DFT results

| Compound | Symmetry | Case | Method | Remark | Equilibrium E$_{a}$ for Rh-vacancy-assisted diffusion from the ground-state site, Rh-rich [eV] | Activation energy for Rh-vacancy-mediated diffusion at equilibrium under Si-rich conditions, referenced to the most stable site [eV] |
|---|---|---|---|---|---|---|
| orthorhombic RhSi | #62 | Fe dissolved, element-rich limits at μ$_{i}$ = μ$_{i}$(pure element) or where a vacancy formation energy reaches zero, other compounds neglected | optB86b-vdW on r2SCAN geometries | the same calculation in r2SCAN missed its lab check; this route is in doubt | 5.19 | 3.62 |